Cu2GeS2Se (Imm2), -0.5% biaxial strain in the (001) plane by LDA -> volume per atom 19 Å³/atom
Pb$_{3}$Cd$_{2}$S$_{3}$Se$_{2}$ (#44), in the Cd$_{2}$Hg$_{3}$S$_{3}$Se$_{2}$ lattice by PET-OMAD-S (machine-learned potential) -> softest optical mode frequency at q = 0 (negative if unstable) -78.79 1/cm
Hf$_{4}$TeSe$_{3}$ (#107) by r²SCAN+D3(BJ) -> N(E) within ~0.4 eV of E$_{F}$ 0.391 states/eV per atom, maximum zone-centre phonon frequency ω$_{max}$ of the modelled cell 222.7 1/cm, enthalpy of mixing ΔH$_{mix}$ from the P4/nmm end members HfTe and HfSe 8.253 meV/atom
InTa$_{8}$ (#139), in the Ta$_{8}$Al lattice by PBEsol -> N(E) within ~0.2 eV of E$_{F}$ 0.942 states/eV per atom